First-principles data

According to HSE06 hybrid DFT, La₂FeZnO₆ (R3̄, no. 148) (under 15 GPa pressure) (remark: doubtful) has a calculated energy band gap of 3.0 eV.
At the HSE06 hybrid DFT level, AuSnBi (F4̄3m, no. 216) (remark: without LO-TO splitting) shows an ω_max(Γ) of 91 cm-1.